{"formula": "SnO2 (tin dioxide)", "sg": "I4/m", "case": "+2.25% shear strain between [100] and [001]", "xc": "rigid-ion Morse (force field)", "energy relative to the unstrained cell [meV/atom]": 1.844, "shear stress [GPa]": 1.744}
{"formula": "Pb4CdS3Se2", "sg": "I4/mmm", "case": "-2.4% uniaxial strain along [001]", "xc": "PET-OMat-S (machine-learned potential)", "energy relative to the unstrained cell [meV/atom]": 5.458, "uniaxial stress, positive in tension [GPa]": -2.822}
{"formula": "Si2CP4", "sg": "Aea2", "case": "+1.8% shear strain between [010] and [100]", "xc": "DFT (r2SCAN)", "energy relative to the unstrained cell [meV/atom]": 0.131, "shear stress [GPa]": 0.112}
{"formula": "ordered Hf0.5Zr0.5I2Cl", "sg": "C2", "case": "+1% biaxial strain in the (001) plane", "xc": "r2SCAN+D3(BJ)", "energy relative to the unstrained cell [meV/atom]": 0.177, "mean in-plane stress, positive in tension [GPa]": 0.186}
{"formula": "beta-Zn2V2O7", "sg": "C2/m", "case": "+1.8% shear strain between [010] and [100]", "xc": "PET-OMat-S (machine-learned potential)", "energy relative to the unstrained cell [meV/atom]": -3.983, "shear stress [GPa]": -1.305}
{"formula": "SnTeS4", "sg": "P-1", "case": "-1% biaxial strain in the (100) plane", "xc": "SevenNet-l3i5+D3(BJ) (machine-learned potential)", "energy relative to the unstrained cell [meV/atom]": 0.947, "mean in-plane stress, positive in tension [GPa]": -0.668}
{"formula": "pyrite-type PbO2", "sg": "Pa-3", "case": "+1% biaxial strain in the (001) plane, other dimensions held", "xc": "DFT (r2SCAN)", "energy relative to the unstrained cell [meV/atom]": 2.359, "mean in-plane stress, positive in tension [GPa]": 3.334}
{"formula": "InSb", "sg": "Cmcm", "case": "+4.5% shear strain between [010] and [100]", "xc": "DFT (PBEsol)", "remark": "doubtful", "energy relative to the unstrained cell [meV/atom]": 5.009}